First-principles data

crystal; symmetry; system; method; remark; result
ZrTaMo2Ge2; P4mm; -; LAK; doubtful: it includes the strain energy of another functional's geometry; enthalpy of formation -0.3 eV per atom
stannite-type Cu2ZnGeTe4; -; +1.5% [100] uniaxial strain; DFT (PBEsol); without LO-TO splitting; highest Γ-point phonon frequency 219 cm-1
AuAg2Zn; I4/mmm; -; PET-OMAD-S (machine-learned potential); without LO-TO splitting; highest Γ-point phonon frequency 165 cm-1
K2CaCdSb2; P-4m2; +2.4% [100] uniaxial strain; PET-MAD-S 1.6 (machine-learned potential); -; min. optical phonon freq. at Γ (imag. as negative) 66.20 cm-1